MnCo2Bi3S6 (C2/m); DFT (PBEsol); mass per unit volume: 7.021 g/cm³; average nearest-neighbour interatomic distance: 2.390 Å; unit cell dimension a: 5.851 Å; lattice parameter b: 10.14 Å; length of lattice vector c: 8.156 Å; lattice parameter β (conventional cell): 104.1 degrees